First-principles data

NbP (I41md), at 2 GPa | DFT (PBEsol) | change in volume: -0.954 %
trigonal ordered W0.375Mo0.625N (P-3m1, trigonal), external pressure of 12 GPa | DFT (r2SCAN) | change in volume: -2.934 %
orthorhombic ordered Ba0.5Sr0.5HfO3 (Imm2, orthorhombic), external pressure of 20 GPa | DFT (r2SCAN) | change in volume: -9.383 %
Ta2NbW2C5 (R-3m), at 7.5 GPa | DFT (PBEsol) | change in volume: -1.994 %
2H-tungsten diselenide (P63/mmc, hexagonal), external pressure of 2 GPa | PBE+D3(BJ) | change in volume: -3.361 %
tetragonal BiGa2LaO6 (P4/mmm, tetragonal), external pressure of 5 GPa | DFT (PBE) | change in volume: -2.683 %
rhombohedral CuI4Na3 (R-3m, rhombohedral), external pressure of 2 GPa | DFT (PBE) | change in volume: -7.876 %
rhombohedral BaTiO3 (R3m), at 6 GPa | DFT (PBE) | change in volume: -5.185 %
tetragonal BiHf2LiO6 (I-42m, tetragonal), external pressure of 16 GPa | DFT (PBEsol) | change in volume: -8.521 %
hexagonal ZnSiN2 (zinc silicon nitride) (P-6m2, hexagonal), external pressure of 1.5 GPa | PBE+D3(BJ) | change in volume: -1.470 %
Janus SnSSe (P3m1), at 2 GPa | PBE+D3(BJ) | change in volume: -5.361 %
tetragonal ordered Sr0.5Ca0.5RuO3 (P4/mmm, tetragonal), external pressure of 4 GPa | DFT (PBEsol) | change in volume: -1.960 %
tetragonal BaO4VZn (I4mm, tetragonal), external pressure of 10 GPa | DFT (LDA) | change in volume: -8.435 %
hexagonal CdPbSSe (P-6m2, hexagonal), external pressure of 1.5 GPa | PBE+D3(BJ) | change in volume: -5.785 %
rhombohedral BiInSb2Te6 (R3m, rhombohedral), external pressure of 2 GPa | PBE+D3(BJ) | change in volume: -4.356 %
rhombohedral ordered Mg0.625Zn0.375S (R3m, rhombohedral), external pressure of 10 GPa | DFT (PBE) | change in volume: -9.871 %